First-principles data

r2SCAN meta-GGA predicts that the indium silicide In4Si (P-1, triclinic) has an atomic volume of 25 Å3/atom.
PET-MAD-S 1.6 (machine-learned potential) predicts that SnBiAs3S7 (Cm) has an atomic volume of 24 Å3/atom.